Compound & Space group & Theory & (1/ρ)(dρ/dT) of the phonon-limited resistivity at 300 K in r2SCAN with any SOC correction [% per K] \\
\hline
KAgSn$_3$ & I4mm, #107 & Ziman's formula (on r2SCAN's electron-phonon coupling, with PBEsol's spin-orbit correction) & 0.342 \\